Calculated properties

Q: What does r2SCAN+rVV10 give for cubic Ca3AsN?
A: The calculated band gap is 1.04 eV.

Q: What does r2SCAN+U+rVV10 give for tetragonal GeW2O7 (P4/nmm, no. 129)?
A: The calculated band gap is 0.00 eV.

Task: estimate the r²SCAN result for Cu2PtZrO5 (C2).
Answer: calculated band gap 1.15 eV

Task: estimate the HSE result for LiNbMoB6 (P63/mmc).
Answer: calculated band gap 0.00 eV

Task: estimate the r²SCAN result for orthorhombic Y4B3 (Pmma, no. 51).
Answer: calculated band gap 0.00 eV

Q: What does r²SCAN give for orthorhombic Lu2V3Ge4 (Pnma, no. 62)?
A: The calculated band gap is 0.00 eV.

Q: What does r2SCAN+U+rVV10 give for tetragonal CrSnF7 (P4/mbm, no. 127)?
A: The calculated band gap is 2.60 eV.

Q: What does HSE give for Li2MgCdHfO5 (C2)?
A: The calculated band gap is 4.94 eV.